Calculated properties

compound, space group, case, method, remark, result
Ag₃Y₂Ba, P4/mmm, "(110) surface plane, 10.5 Å thick", r2SCAN, -, average nearest-neighbor distance 3.053 Å; geometric slab thickness excluding atomic radii 8.967 Å; smallest interatomic separation 2.927 Å
La₃Ba, P4/mmm, -, PET-OMAD-S (machine-learned potential), doubtful: it relaxed to a cell whose proportions differ from the given one's by over 8%, isotropic shear modulus μ (Hill approximation) 5.86 GPa; VRH-averaged elastic modulus E 15.64 GPa; C11 26.16 GPa; C12 9.70 GPa; C13 12.60 GPa; C33 19.98 GPa